DFT results

Crystal; Symmetry; System; Theory; Remark; Result
WSTe; -; 2D form; HSE06; doubtful; valence band maximum below the vacuum level 4.73 eV
hexagonal ZrLu; P-6m2, #187; 1 + 1 superlattice; r2SCAN+rVV10; -; mean density of states in a window of roughly ±0.4 eV centred on EF 1.158 states/eV per atom
tetragonal Co3V; I4/mmm, #139; -; PBE; -; "mean density of states in a window of roughly ±0.4 eV centred on EF 1.159 states/eV per atom; spin polarization near the Fermi level -23.25 %; largest atomic spin magnetic moment 1.008 Bohr magnetons"
NbS2; -; 2D form, two layers, turned 180°, S over S; PBE+D3(BJ); -; "a-axis lattice constant 3.305 angstrom; ⟨dNN⟩ 2.467 angstrom; thickness excluding van der Waals radii 9.529 angstrom; spacing d between monolayer centers in the bilayer 6.392 angstrom"
tetragonal Pb2CSi; P-4m2, #115; -; r²SCAN; -; formation enthalpy 1.03 eV per atom
HfTiCN; Pm; 2 + 2 superlattice; PET-OMat-S (machine-learned potential); -; mean atomic volume 11.1 Å^3/atom
hexagonal Au3Mg; P6_3/mmc, #194; -; rev-vdW-DF2; doubtful: it includes the strain energy of another functional's geometry; formation enthalpy -0.41 eV per atom
GaSe; -; 2D form, two layers, turned 180°, Se over a hollow; revPBE+D3(BJ); -; valence band maximum below the vacuum level 5.30 eV